Computed values

Crystal	Symmetry	Case	Method	Remark	Result
NbAsS	Immm	+3% strain along [001], no Poisson relaxation	HSE06 hybrid DFT	-	near-Fermi-level density of states (DOS, window half-width ≈ 0.2 eV) 0.585 states/eV per atom; energy difference ΔE with respect to the unstrained lattice 10.66 meV per atom; σ (uniaxial, tension positive) 6.645 GPa
NiCuIn4	P4/mmm	-	HSE06 hybrid DFT	-	near-Fermi-level density of states (DOS, window half-width ≈ 0.2 eV) 0.282 states/eV per atom
AuPd2	Immm	-	DFT (PBEsol)	-	near-Fermi-level density of states (DOS, window half-width ≈ 0.2 eV) 1.482 states/eV per atom; ⟨vF⟩ 2.776 10⁵ m/s; shear modulus (VRH average) 44.64 GPa; aggregate Young's modulus Y (VRH) 124.4 GPa; VRH Poisson's ratio 0.393; polycrystalline longitudinal sound velocity 4.141 km/s
TaMoN	P4/nmm	-	HSE06 hybrid DFT	-	near-Fermi-level density of states (DOS, window half-width ≈ 0.2 eV) 0.200 states/eV per atom
cubic Laves phase YbCo2	-	under biaxial strain of +3% in the (001) plane	SOGGA	4f moments left out	near-Fermi-level density of states (DOS, window half-width ≈ 0.2 eV) 1.388 states/eV per atom; spin polarisation in the vicinity of the Fermi level -52.03 %; maximum site-projected spin moment 1.252 μB; energy difference ΔE with respect to the unstrained lattice 4.109 meV per atom; average in-plane normal stress (+ tensile, − compressive) 2.011 GPa
HfNbCN	P-6m2	-	DFT (PBEsol)	-	near-Fermi-level density of states (DOS, window half-width ≈ 0.2 eV) 0.166 states/eV per atom; shear modulus (VRH average) 165.8 GPa; aggregate Young's modulus Y (VRH) 417.4 GPa; stiffness matrix element C11 542.4 GPa; stiffness matrix element C12 169.5 GPa; stiffness matrix element C13 146.4 GPa
Pb2In2STe4	R3m	-	DFT-LDA	-	near-Fermi-level density of states (DOS, window half-width ≈ 0.2 eV) 0.264 states/eV per atom
Sc3ZnIn3Si2	P-62m	-	DFT-LDA	-	near-Fermi-level density of states (DOS, window half-width ≈ 0.2 eV) 0.595 states/eV per atom
LaNi4Al	Cmmm	-	r2SCAN meta-GGA	-	near-Fermi-level density of states (DOS, window half-width ≈ 0.2 eV) 0.457 states/eV per atom; ħω_p (directional average) 3.293 eV; ⟨ρλ⟩ (orientational average) 19.84 10⁻¹⁶ Ω m²
CsCl-type RhZn	-	in the unit cell of RhAl	TM	-	near-Fermi-level density of states (DOS, window half-width ≈ 0.2 eV) 0.673 states/eV per atom; ⟨vF⟩ 5.296 10⁵ m/s; ħω_p (directional average) 7.149 eV; ⟨ρλ⟩ (orientational average) 7.337 10⁻¹⁶ Ω m²
Sc2HfAg	P4/mmm	-	WC	-	near-Fermi-level density of states (DOS, window half-width ≈ 0.2 eV) 1.022 states/eV per atom; ⟨vF⟩ 2.819 10⁵ m/s
Pt3Ga	Pm-3m	in the unit cell of Pt3Pb	HSE06 hybrid DFT	-	near-Fermi-level density of states (DOS, window half-width ≈ 0.2 eV) 0.686 states/eV per atom; ⟨vF⟩ 3.731 10⁵ m/s
AuGe2SiP4	Fmm2	-	MS2	doubtful: the cell's symmetry or starting geometry may have kept it from a lower structure	near-Fermi-level density of states (DOS, window half-width ≈ 0.2 eV) 0.301 states/eV per atom
LaRhNiP2	I-4m2	-	DFT-LDA	-	near-Fermi-level density of states (DOS, window half-width ≈ 0.2 eV) 0.741 states/eV per atom
Y3GaSe2	Immm	under biaxial strain of +1% in the (001) plane	revTPSS	-	near-Fermi-level density of states (DOS, window half-width ≈ 0.2 eV) 0.238 states/eV per atom
La2NiZnSi2	Pmm2	in the unit cell of Y2NiZnSi2	HSE06 hybrid DFT	-	near-Fermi-level density of states (DOS, window half-width ≈ 0.2 eV) 0.447 states/eV per atom
Nb3Si5As	C2	-	HISS	-	near-Fermi-level density of states (DOS, window half-width ≈ 0.2 eV) 0.191 states/eV per atom; shear modulus (VRH average) 163.7 GPa; aggregate Young's modulus Y (VRH) 384.5 GPa; VRH Poisson's ratio 0.174; polycrystalline longitudinal sound velocity 8.122 km/s; transverse acoustic velocity vT in polycrystalline form 5.101 km/s
In2GaAlSb4	P3m1	-	DFT-LDA	-	near-Fermi-level density of states (DOS, window half-width ≈ 0.2 eV) 0.034 states/eV per atom
Sc2HfTe4	Cmmm	(001)-plane biaxial strain: +2%, cell clamped out of plane	DFT (PBEsol)	-	near-Fermi-level density of states (DOS, window half-width ≈ 0.2 eV) 0.600 states/eV per atom; energy difference ΔE with respect to the unstrained lattice 8.292 meV per atom; average in-plane normal stress (+ tensile, − compressive) 2.329 GPa
V2IrC	R3m	[11-20] axis strained uniaxially by -0.5%	HSE06 hybrid DFT	-	near-Fermi-level density of states (DOS, window half-width ≈ 0.2 eV) 0.244 states/eV per atom; ⟨vF⟩ 5.104 10⁵ m/s; energy difference ΔE with respect to the unstrained lattice 0.415 meV per atom; σ (uniaxial, tension positive) -2.396 GPa
VAu3	I4/mmm	-	HSE06 hybrid DFT	not the ground state	near-Fermi-level density of states (DOS, window half-width ≈ 0.2 eV) 0.328 states/eV per atom; spin polarisation in the vicinity of the Fermi level -1.07 %; maximum site-projected spin moment 2.574 μB
Pt7Sb	Fm-3m	-	HSE06 hybrid DFT	-	near-Fermi-level density of states (DOS, window half-width ≈ 0.2 eV) 0.799 states/eV per atom
Sc2HfCu	P4/mmm	-	r2SCAN meta-GGA	-	near-Fermi-level density of states (DOS, window half-width ≈ 0.2 eV) 1.021 states/eV per atom; ⟨vF⟩ 2.797 10⁵ m/s
gamma-TiCu	P4/nmm	(100)-plane biaxial strain: +2.4%, cell clamped out of plane	r2SCAN meta-GGA	-	near-Fermi-level density of states (DOS, window half-width ≈ 0.2 eV) 0.614 states/eV per atom; ⟨vF⟩ 3.758 10⁵ m/s; energy difference ΔE with respect to the unstrained lattice 15.30 meV per atom; average in-plane normal stress (+ tensile, − compressive) 6.759 GPa
AlLaAg2	R-3m	-	r2SCAN meta-GGA	-	near-Fermi-level density of states (DOS, window half-width ≈ 0.2 eV) 0.527 states/eV per atom; ⟨vF⟩ 5.409 10⁵ m/s; shear modulus (VRH average) 24.29 GPa; aggregate Young's modulus Y (VRH) 64.91 GPa; stiffness matrix element C11 124.1 GPa; stiffness matrix element C12 53.70 GPa
PtTe2	P-3m1	under biaxial strain of -2.4% in the (0001) plane	rSCAN	-	near-Fermi-level density of states (DOS, window half-width ≈ 0.2 eV) 0.347 states/eV per atom; ⟨vF⟩ 4.866 10⁵ m/s; energy difference ΔE with respect to the unstrained lattice 13.91 meV per atom; average in-plane normal stress (+ tensile, − compressive) -3.394 GPa
Zr2Mo	C2/m	-	r2SCAN meta-GGA	-	near-Fermi-level density of states (DOS, window half-width ≈ 0.2 eV) 1.303 states/eV per atom; ⟨vF⟩ 3.334 10⁵ m/s; ħω_p (directional average) 5.093 eV; ⟨ρλ⟩ (orientational average) 8.144 10⁻¹⁶ Ω m²
PdCo8	I4/mmm	under biaxial strain of +1% in the (001) plane	HSEsol	doubtful: the cells may be in different spin or electronic states, so their differences needn't come from the stated change	near-Fermi-level density of states (DOS, window half-width ≈ 0.2 eV) 0.438 states/eV per atom; spin polarisation in the vicinity of the Fermi level -52.74 %; maximum site-projected spin moment 2.074 μB; energy difference ΔE with respect to the unstrained lattice 1.589 meV per atom; average in-plane normal stress (+ tensile, − compressive) 1.869 GPa
MgYAlSn2	P3m1	-	r²SCAN+SOC	-	near-Fermi-level density of states (DOS, window half-width ≈ 0.2 eV) 0.156 states/eV per atom
2H-TaSe2	-	[1-100] axis strained uniaxially by -1.6%	TM	-	near-Fermi-level density of states (DOS, window half-width ≈ 0.2 eV) 0.795 states/eV per atom
CaScRh2	P4/mmm	in the unit cell of CaYRh2	r²SCAN+SOC	doubtful	near-Fermi-level density of states (DOS, window half-width ≈ 0.2 eV) 0.438 states/eV per atom; ⟨vF⟩ 5.821 10⁵ m/s
Ag2Cu	P4/mmm	-	optB86b-vdW	-	near-Fermi-level density of states (DOS, window half-width ≈ 0.2 eV) 0.291 states/eV per atom